{"compound": "a-InGaZnO4 (cooling rate 3 K/ps)", "system": "In atom (bonded to 5 O; 3.79 Å from the defect) at interstitial H (charge +1; as a hydroxyl; nearest metals Zn at 2.5 Å, Zn at 2.6 Å, In at 2.7 Å, Zn at 2.9 Å and Zn at 3.0 Å)", "method": "DFT (r2SCAN)", "remark": "not checked against measurements; a learned potential made the glass; without the cell's charged background, about 0.2 eV higher per unit of positive charge; with the core hole its sign may differ", "initial-state In 1s binding-energy shift (relative to its element's mean in the defect-free film) [eV]": 0.10, "initial-state In 1s binding-energy shift (relative to the same atom without the defect) [eV]": 0.03}